DFT results

Q: What does r2SCAN give for Ba2Pt6GaB in R-3m?
A: The electric field gradient Vzz at Pt is -20.0 ×10²¹ V/m² and the EFG asymmetry (Pt) is 0.01.

Q: What does r2SCAN+rVV10 give for RbHgI3·H2O in Cc?
A: The electric field gradient Vzz at Hg is -14.6 ×10²¹ V/m² and the EFG asymmetry (Hg) is 0.90.